When platinum(II) sulfide (P42/mmc) is calculated with TASK, the theoretical direct–fundamental bandgap difference (TASK) is 0.00 eV.
We ran r2SCAN+U on SmBiAl2Mo2O12 (Pc) and found that its elastic modulus (E) is 235 GPa.
We ran DFT (r2SCAN) on Hf3Zr2C2 (Cm) and found that its V/N is 17.4 Å³ per atom.
We ran DFT (r2SCAN) on lead metastannate (P63mc) and found that its formation energy per atom is -1.44 eV/atom.
When Li8Cr3Si6F6 (I4/mmm) is calculated with r2SCAN, harmonic, the r2SCAN wavenumber of the lowest Γ-point optical phonon (negative when imaginary) is 53 cm^-1, the highest Γ-point phonon frequency without LO-TO splitting (r2SCAN) is 660 cm^-1, the lowest cell-doubling phonon frequency (r2SCAN, negative if imaginary) is -111 cm^-1, the largest imaginary phonon frequency (r2SCAN, given as negative, 0 if none) is -111 cm^-1 and the maximum phonon wavenumber at the r2SCAN level is 660 cm^-1.
When Ba9Sn5Br16 (R-3m) is calculated with DFT (r2SCAN), the elastic shear modulus is 10 GPa and the elastic modulus (E) is 27 GPa.
When Y2InB2 (0001) (P-6m2) is calculated with DFT (r2SCAN), the surface energy per unit area is 1.15 J/m2.
When PbSiF6 (C2/c) is calculated with r2SCAN+rVV10, the calculated density is 6.02 g cm⁻³ and the atomization energy per atom is 4.82 eV/atom.